DFT results

DFT-r2SCAN predicts that the F-43m CdTe host with antimony incorporated at 3.12% of the tellurium lattice positions (4.5×10²⁰ cm⁻³) (neutral dopants in a periodic supercell, lattice constants fixed at the undoped r2SCAN+rVV10 values, without SOC) (remark: the same calculation in HSE06 missed its lab check; the mass is rough, as the band is strongly mixed) has a m*_opt (holes) of 0.619 m_e and an unscreened plasma frequency of 1.00 eV.

DFT-r2SCAN predicts that the F-43m AlAs host with carbon incorporated at 3.12% of the arsenic lattice positions (6.8×10²⁰ cm⁻³) (non-SOC calculation, ordered array of neutral impurities, host at its undoped r2SCAN lattice constants) (remark: the same calculation in HSE06 missed its lab check) has a m*_opt (holes) of 0.562 m_e and an unscreened plasma frequency of 1.29 eV.